Computed values

low-density a-InGaZnO4 model with ρ = 4.75 g·cm⁻³, O atom (neighbours In at 2.06 Å (which has 4 O), In at 2.16 Å (5 O), Zn at 2.16 Å (4 O), In at 2.34 Å (6 O); 2.42 Å from the defect) at an O vacancy (charge +2; the missing O was bonded to 2 In and 2 Zn; nearest metals Zn at 1.9 Å, Zn at 2.3 Å, In at 2.3 Å, In at 3.0 Å and Zn at 3.3 Å), spectral broadening 1 eV, measured ZnO peak used as the energy calibration standard / r²SCAN with a full core hole (remark: such values missed their lab check; a learned potential made the glass; the structure isn't a minimum in HSE06; includes a lasting rearrangement of the glass) / rising-edge energy at 0.25 Mb in the O K-edge absorption spectrum: 531.26 eV / O K-edge XAS centroid (528–548 eV): 538.10 eV / energy position of peak 1 of 2 in the O K-edge X-ray absorption near-edge structure: 532.9 eV / O K-edge absorption peak energy (2nd of 2 peaks): 538.3 eV